Computed values

Within DFT-r2SCAN, tetragonal Sc2TiAuN (scandium titanium gold nitride) (space group No. 123) is found to have a plasma frequency ω_p of 2.85 eV, a r.m.s. Fermi speed of 3.03 ×10⁵ m/s, a figure of merit ρ_0λ of 19.9 ×10⁻¹⁶ Ω m², a minimum unscreened plasma frequency of 2.48 eV, a largest principal plasma frequency of 3.48 eV and a ρ × λ (best axis) of 15.7 ×10⁻¹⁶ Ω m². monoclinic Rb2SrPuO4 (rubidium strontium plutonium oxide) (space group No. 10) was studied in DFT-r2SCAN, where its E(VB) − E(VB−1) in the spin channel of the valence-band maximum equals 0.13 eV.